Computed values

Calculations on intermetallic Ti3Pt2Zn2 (space group Cmmm, #65) with r2SCAN yield an electric field gradient Vzz at Zn of 6.30 ×10²¹ V/m², a η of the EFG at Zn of 0.18, a Zn NQCC (absolute value) of 18.6 MHz and a highest-frequency Zn NQR line of 5.54 MHz.
With r²SCAN+rVV10, we obtain for the bismuth uranium telluride BiUTe (space group P4/nmm, #129) a barycentre of the filled part of the U 5f band referenced to the Fermi energy of -0.38 eV, a 5s-projected electron count per Te site in the occupied bands of 1.6, a barycentre of the filled part of the Te 5s band referenced to the Fermi energy of -11.29 eV, a 5p-projected electron count per Te site in the occupied bands of 4.3 and a barycentre of the filled part of the Te 5p band referenced to the Fermi energy of -2.98 eV.
Calculations on the magnesium rhodium silver boride Mg2Rh5AgB2 (space group P4/mbm, #127) with r2SCAN yield an average volume per atom of 13.3 Å³/atom.
With r2SCAN, we obtain for AgAlCr4S8 (space group F-43m) a mean net atomic charge of Ag from Bader analysis of 0.46 e, a mean net atomic charge of Al from Bader analysis of 2.33 e, a mean net atomic charge of Cr from Bader analysis of 1.41 e and a mean net atomic charge of S from Bader analysis of -1.05 e.
With r2SCAN, we obtain for intermetallic MgVCo2 (space group P4/mmm, #123) a ħω_p (intraband, unscreened) of 3.20 eV, a minimum unscreened plasma energy over polarizations of 1.53 eV, a lowest plasmon excitation energy of 14.96 eV, a solar absorptance of an opaque sample of 43 %, a fraction of daylight transmitted by a 10-nm-thick film of 15 % and a spectral width of the indefinite-permittivity range of 0.00 eV.
Calculations on C12H10ClNO2Ru (space group P-1, #2) with r²SCAN+rVV10 yield an effective mass of electrons at an angle of 15° to [10−1] of 4.0 m0, an effective mass of electrons at an angle of 15° to [1−11] of 5.3 m0 and an effective mass of electrons at an angle of 13° to [110] of 9.6 m0.
Calculations on CaCuGe3 (space group P2/m) with r2SCAN yield an electric field gradient Vzz at Ca of -0.43 ×10²¹ V/m², a η of the EFG at Ca of 0.68, a Ca NQCC (absolute value) of 0.424 MHz, a highest-frequency Ca NQR line of 0.086 MHz, an electric field gradient Vzz at Cu of -2.28 ×10²¹ V/m² and a η of the EFG at Cu of 0.10.
With r2SCAN, we obtain for intermetallic Ti2TaNb (space group F-43m, #216) a Ta atomic magnetic moment μ(Ta) of -0.14 μ_B and a Nb atomic magnetic moment μ(Nb) of -0.28 μ_B.
With r²SCAN+rVV10, we obtain for AuSe6Cl2 (space group P-1, #2) a mean net atomic charge of Au from Bader analysis of 0.45 e, a mean net atomic charge of Se from Bader analysis of 0.10 e and a mean net atomic charge of Cl from Bader analysis of -0.51 e.
Calculations on AgBi2TeS3 (space group R-3m) with r²SCAN+rVV10 yield a bare plasma frequency ωpl of 1.55 eV, a square root of the mean-square Fermi velocity of 2.61 ×10⁵ m/s, an interconnect figure of merit ρλ of 59.5 ×10⁻¹⁶ Ω m², a lowest plasma frequency ωp of 1.53 eV, a Drude plasma energy (maximum over directions) of 1.56 eV and a resistivity scaling figure of merit ρλ for the best axis of 55.2 ×10⁻¹⁶ Ω m².
Calculations on BaSrAg2P2 (space group P-3m1) with r²SCAN+rVV10 yield a shear modulus μ of 39.7 GPa, a Young's modulus E of 98.1 GPa, a transverse contraction ratio of 0.23, a crystal density of 5.73 g/cm3, a bulk modulus (K) of 59.4 GPa and an elastic anisotropy (universal index) of 0.28.
Calculations on Ag3VO4 (space group C2/c) with r²SCAN shifted to the HSE06 gap yield a theoretical absorption edge offset above Eg of 0.59 eV, a direct absorption onset at α = 10 μm⁻¹ of 3.24 eV, an α at 589 nm (direct transitions only) of 0.00 per μm and a maximum theoretical PV efficiency for a 0.5-micrometer-thick absorber (direct absorption only) of 7.7 %.
With r2SCAN, we obtain for intermetallic Tb3Au3Ga8 (space group Immm, #71) a stiffness coefficient c44 of 54.2 GPa, a stiffness coefficient c55 of 41.3 GPa and a stiffness coefficient c66 of 50.5 GPa.
Calculations on the yttrium nickel gallium germanide YNiGaGe2 (space group Cmmm, #65) with r2SCAN yield an electric field gradient Vzz at Ga of 11.7 ×10²¹ V/m², a η of the EFG at Ga of 0.74, a Ga NQCC (absolute value) of 48.5 MHz and a highest-frequency Ga NQR line of 26.4 MHz.
With r2SCAN, we obtain for intermetallic LaNiPdSn2 (space group P4/nmm, #129) a real part of the relative permittivity at 633 nm of -3.9 and an absorptive part ε2 of the complex permittivity for 633 nm light of 12.
With r2SCAN, we obtain for the cerium rhodium telluride CeRhTe (space group F-43m, #216) a net magnetic moment μ of 0.33 μB/atom.